compound, system, functional, remark, mean initial-state Ga 1s BE shift of the 32 atoms with 4 O nearest neighbors (vs. the overall Ga mean) [eV], mean initial-state Ga 1s BE shift of the 4 atoms with 5 O nearest neighbors (vs. the overall Ga mean) [eV]
amorphous Ga-Zn oxide (Ga:Zn = 1:1), "36 Ga atoms, defect-free, quenched sample 6", r²SCAN, not checked against measurements; a learned potential made the glass, 0.02, -0.18